First-principles data

monoclinic K<sub>2</sub>PuCl<sub>6</sub> (space group No. 12)
functional: DFT (PBEsol)
computed band gap: 0.4 eV